Computed values

r²SCAN predicts that YAgSeS (P21) has a specific heat at constant volume at 298 K of 0.309 kJ/(kg K).
r2SCAN+U gives NiSbAsO$_6$ (P-31c) a specific heat at constant volume at 298 K of 0.448 kJ/(kg K).
r²SCAN gives BaMoO3(SeO3) (P21/c) a specific heat at constant volume at 298 K of 0.417 kJ/(kg K).
r2SCAN+rVV10 gives Ca3AsBr3 (Pm-3m) a specific heat at constant volume at 298 K of 0.385 kJ/(kg K).